Calculated properties

When Al$_\text{Ni}$ (site 1 of 2) in hexagonal HfTaNi$_6$ (space group P$\bar{6}$m2, hexagonal) (1 in 18) is calculated with PET-OMat-S (machine-learned potential), the substitution energy is 0.35 eV. When Al$_\text{Zn}$ (site 3 of 5) in tetragonal Ba$_2$AgZn$_7$ (space group P$\bar{4}$m2, tetragonal) (1 in 28) is calculated with DFT (r2SCAN), the substitution energy is -0.15 eV. We ran TM on Na$_\text{Ni}$ (14-fold site) in rhombohedral Ti$_3$Ni$_4$ (space group R$\bar{3}$, rhombohedral) (1 in 16) (remark: doubtful: it includes the strain energy of another functional's geometry) and found that its substitution energy is 2.81 eV. We ran DFT (r2SCAN) on Ru substituting for Cu in CuAlTe2 (space group I-42d) (1 in 8) and found that its substitution energy is 2.08 eV. We ran DFT (PBEsol) on Nb substituting for Sc in ScNi2P2 (space group P-3m1) (1 in 6) and found that its substitution energy is 0.99 eV. We ran TM on Sb$_\text{Se}$ (site 1 of 5) in triclinic HfSSe (space group P1, triclinic) (1 in 10) (remark: doubtful: it includes the strain energy of another functional's geometry) and found that its substitution energy is 2.59 eV. When Bi substituting for Pb in α-PbO2 (space group Pbcn) (1 in 8) is calculated with DFT (PBEsol), the substitution energy is -0.76 eV. We ran SevenNet-l3i5+D3(BJ) (machine-learned potential) on Sn$_\text{Si}$ (site 1 of 3) in CaSiO$_3$-walstromite (1 in 6) and found that its substitution energy is 5.04 eV.